Simulation summary

When a (010)-oriented CdNa surface in Pmmn, no. 59 (7.8-Å-thick slab) is calculated with PBEsol, the surface energy is 0.3 J m⁻².

When a (110)-oriented In₄Au surface in Ccce, no. 68 (5.6-Å-thick slab) is calculated with WC (remark: doubtful: it includes the strain energy of another functional's geometry), the surface energy is 0.6 J m⁻².

We ran PBEsol on the (100) surface of SnGeO4 in Cmmm (12.9 Å film) and found that its surface energy is 1.2 J m⁻².

We ran PET-OMat-S (machine-learned potential) on the (110) surface of TaC in F-43m (8.5 Å film) and found that its surface energy is 2.0 J m⁻². Experimentally, TaC (phase not stated) has a mean surface energy of 1.29 J/m² (1373 K).

We ran vdW-DF on a (112̄0)-oriented NiHI surface in P6₃/mmc, no. 194 (6.6-Å-thick slab) and found that its surface energy is 0.3 J m⁻².

When a (110)-oriented CoTi surface in Pm3̄m, no. 221 (6.2-Å-thick slab) is calculated with LDA (remark: doubtful: it includes the strain energy of another functional's geometry), the surface energy is 2.3 J m⁻².

When a (001)-oriented CuCa₂O₃ surface in Immm, no. 71 (6.0-Å-thick slab) is calculated with MACE-MPA-0 (machine-learned potential), the surface energy is 0.7 J m⁻².

We ran RPBE on a (110)-oriented MgCuFeMo surface in P4mm, no. 99 (5.6-Å-thick slab) (remark: doubtful: it includes the strain energy of another functional's geometry) and found that its surface energy is 1.7 J m⁻².

When a (100)-oriented CoTiSi surface in Pnma, no. 62 (12.2-Å-thick slab) is calculated with PBE, the surface energy is 2.7 J m⁻².

We ran LAK on the (010) surface of Ge3SSeTe in Cm (8.0 Å film) (remark: doubtful: it includes the strain energy of another functional's geometry) and found that its surface energy is 0.1 J m⁻².

We ran r²SCAN on a (010)-oriented GaIn₅As₆ surface in Cm, no. 8 (13.0-Å-thick slab) (remark: doubtful: it includes the strain energy of another functional's geometry) and found that its surface energy is 0.6 J m⁻².

We ran LDA on a (100)-oriented beta-NaFeO2-type ZnGeN₂ surface (13.5-Å-thick slab) and found that its surface energy is 2.0 J m⁻².